Simulation summary

* Ag₂GeSSe₂ in #36: PET-OMat-S (machine-learned potential) (remark: without LO-TO splitting) top optical phonon 311 cm-1
* ordered BaS₀.₂Se₀.₈ in #71: MACE-MPA-0 (machine-learned potential) (remark: without LO-TO splitting) top optical phonon 191 cm-1
* Te₂As₂Se in #166: PET-MAD-S 1.6+D3(BJ) (machine-learned potential) (remark: without LO-TO splitting) top optical phonon 226 cm-1
* Zr2VTe6 in C2/m: rVV10 (remark: without LO-TO splitting) top optical phonon 211 cm-1
* CaNi4Sn6 in I-42m: MACE-MPA-0 (machine-learned potential) (remark: without LO-TO splitting) top optical phonon 216 cm-1
* Pd₂In in #12: DFT-PBEsol (remark: without LO-TO splitting) top optical phonon 202 cm-1
* CrPd₃Cu₃ in #176: DFT-r2SCAN (remark: not the ground state; without LO-TO splitting) top optical phonon 236 cm-1
* Y₃NiIn₃Sn₂ in #189: SevenNet-0 (machine-learned potential) (remark: without LO-TO splitting) top optical phonon 133 cm-1